Ga/Ta co-doped tetragonal Hf$_{0.5}$Zr$_{0.5}$O$_{2}$ (P42/nmc) with 6.25% Ga and 6.25% Ta on the cation sites, stress-free, one quasi-random Hf14Zr14Ga2Ta2O64 cell by r2SCAN+rVV10 -> effective coordination number of Ta 6.1, mean bond length of Ta 2.024 Å, effective coordination number of O 3.0, mean bond length of O 2.102 Å
monoclinic P21/c Hf$_{0.5}$Zr$_{0.5}$O$_{2}$ co-doped with In (12.5%) and Ta (12.5%) on the cation sublattice, stress-free, one quasi-random Hf12Zr12In4Ta4O64 cell by r2SCAN+rVV10 -> effective coordination number of Ta 6.5, mean bond length of Ta 2.041 Å, effective coordination number of O 3.4, mean bond length of O 2.124 Å
anatase TiO$_{2}$ co-doped with 4 In and 4 Ta on Ti sites per 8 formula units, lowest arrangement found, stress-free, space group P2/c by r2SCAN+rVV10 (remark: not checked against measurements) -> effective coordination number of Ta 5.8, largest displacement of Ta from its ideal site 0.02 Å, largest displacement of O from its ideal site 0.14 Å
Hf$_{0.5}$Zr$_{0.5}$O$_{2}$ (polar orthorhombic, No. 29) doped with Y and Ta on 6.25% and 6.25% of the cation sites respectively, stress-free, one quasi-random Hf14Zr14Y2Ta2O64 cell by r2SCAN+rVV10 -> effective coordination number of Ta 6.6, mean bond length of Ta 2.045 Å, effective coordination number of O 3.4, mean bond length of O 2.135 Å
TiO$_{2}$:Ta (anatase, 4 Ta in place of Ti plus 1 vacant Ti site per 16 f.u.), lowest arrangement found, stress-free, space group P-4m2 by r2SCAN+rVV10 (remark: not checked against measurements) -> effective coordination number of Ta 5.5, largest displacement of Ta from its ideal site 0.16 Å, largest displacement of O from its ideal site 0.30 Å
antipolar Pbca ZrO$_{2}$ co-doped with 12.5% Ta on the cation sublattice and 6.25% N on the anion sublattice, stress-free, one quasi-random Zr28Ta4O60N4 cell by r2SCAN+rVV10 -> effective coordination number of Ta 6.8, mean bond length of Ta 2.077 Å, effective coordination number of Zr 6.8, mean bond length of Zr 2.150 Å, effective coordination number of N 3.8, mean bond length of N 2.110 Å
polar orthorhombic (Pca21) Hf0.5Zr0.5O2 with Ba on 6.25% of the cation sites and Ta on 12.5% of the cation sites, stress-free, one quasi-random Hf13Zr13Ta4Ba2O64 cell by r2SCAN+rVV10 -> effective coordination number of Ta 6.5, mean bond length of Ta 2.043 Å, effective coordination number of Hf 6.6, mean bond length of Hf 2.132 Å, effective coordination number of Zr 6.6, mean bond length of Zr 2.145 Å
(Lu,Ta)-codoped Hf$_{0.5}$Zr$_{0.5}$O$_{2}$ in the non-polar Pbcn phase, with Lu on 6.25% and Ta on 6.25% of cation sites, stress-free, one quasi-random Hf14Zr14Lu2Ta2O64 cell by r2SCAN+rVV10 -> effective coordination number of Ta 5.7, mean bond length of Ta 1.986 Å, effective coordination number of O 2.9, mean bond length of O 2.083 Å
monoclinic (P21/c) Hf0.5Zr0.5O2 with Ga on 3.12% of the cation sites and Ta on 3.12% of the cation sites, stress-free, one quasi-random Hf15Zr15GaTaO64 cell by r2SCAN+rVV10 -> effective coordination number of Ta 6.5, mean bond length of Ta 2.041 Å, effective coordination number of O 3.4, mean bond length of O 2.126 Å
Hf$_{0.5}$Zr$_{0.5}$O$_{2}$ + 6.25 at.% In + 6.25 at.% Ta (cation basis), orthorhombic Pbca, antipolar, stress-free, one quasi-random Hf14Zr14In2Ta2O64 cell by r2SCAN+rVV10 -> effective coordination number of Ta 6.8, mean bond length of Ta 2.051 Å, effective coordination number of O 3.4, mean bond length of O 2.134 Å
monoclinic (P21/c) Hf0.5Zr0.5O2 with Al on 6.25% of the cation sites and Ta on 6.25% of the cation sites, clamped to the polar phase's (001) plane at +2% biaxial strain, in its own lowest orientation, one quasi-random Hf14Zr14Al2Ta2O64 cell by r2SCAN+rVV10 -> effective coordination number of Ta 6.6, mean bond length of Ta 2.038 Å, effective coordination number of O 3.3, mean bond length of O 2.109 Å
Al/Ta co-substituted rutile TiO$_{2}$ (4 Al and 4 Ta per 8 f.u., each replacing one Ti), lowest arrangement found, stress-free, space group P-421m by r2SCAN+rVV10 (remark: not checked against measurements) -> effective coordination number of Ta 5.8, largest displacement of Ta from its ideal site 0.12 Å, largest displacement of O from its ideal site 0.06 Å
monoclinic P21/c ZrO$_{2}$ co-doped with Ba (3.12%) and Ta (6.25%) on the cation sublattice, stress-free, one quasi-random Zr29Ta2BaO64 cell by r2SCAN+rVV10 -> effective coordination number of Ta 6.7, mean bond length of Ta 2.048 Å, effective coordination number of Zr 6.7, mean bond length of Zr 2.143 Å, effective coordination number of Ba 6.7, mean bond length of Ba 2.485 Å
tetragonal (P42/nmc) phase of Hf$_{0.5}$Zr$_{0.5}$O$_{2}$ with cation-site Ta on 3.12% of cation sites and anion-site N on 1.56% of anion sites, stress-free, one quasi-random Zr16Hf15TaO63N cell by r2SCAN+rVV10 -> effective coordination number of Ta 4.6, mean bond length of Ta 1.957 Å, effective coordination number of Hf 6.6, mean bond length of Hf 2.137 Å, effective coordination number of Zr 6.7, mean bond length of Zr 2.156 Å
La/Ta co-doped tetragonal Hf$_{0.5}$Zr$_{0.5}$O$_{2}$ (P42/nmc) with 6.25% La and 6.25% Ta on the cation sites, stress-free, one quasi-random Hf14Zr14La2Ta2O64 cell by r2SCAN+rVV10 -> effective coordination number of Ta 4.9, mean bond length of Ta 1.959 Å, effective coordination number of O 3.2, mean bond length of O 2.141 Å
Hf$_{0.5}$Zr$_{0.5}$O$_{2}$ (polar orthorhombic, No. 29) doped with Ga and Ta on 12.5% and 12.5% of the cation sites respectively, stress-free, one quasi-random Hf12Zr12Ga4Ta4O64 cell by r2SCAN+rVV10 -> effective coordination number of Ta 6.3, mean bond length of Ta 2.031 Å, effective coordination number of O 3.2, mean bond length of O 2.095 Å